Simulation summary

DFT (r2SCAN) run on RuMnSrAs2 in No. 119, (1 0 3) surface plane, outermost layer half a plane of Mn, subsurface Ru finished: work function Φ = 3.5 eV
DFT (r2SCAN) run on padmaite (PdBiSe), (1 1 1) surface plane, outermost layer Bi, subsurface Pd finished: work function Φ = 4.2 eV
DFT (r2SCAN) run on Ga4V2Hf in No. 139, (1 0 1) surface plane, outermost layer 2 Ga, subsurface V finished: work function Φ = 4.6 eV
DFT (r2SCAN) run on Ruddlesden–Popper La4Co3O10 in P21/c, (010) surface, ending in half a plane of O over O, pattern: 1 of 2 that end so finished: work function Φ = 4.7 eV